According to PBE, rhombohedral BiFe2AlO6 (space group R3) ((0001) biaxial strain, ε = -4.5%) has an εzz (z normal to the (0001) plane) of 6.017 %. According to r2SCAN+D3(BJ), rhombohedral Hg6SSe5 (space group R3) has a cell volume per atom of 28.5 Å³ per atom. According to HSE03, tetragonal AgCuAl2S4 (space group I-4) has a computed band gap of 2.81 eV. At the MACE-MPA-0 (machine-learned potential) level, orthorhombic W2MoN3 (space group Amm2) ((010) biaxial strain, ε = +1.5%) shows a cell volume per atom of 10.0 Å³ per atom.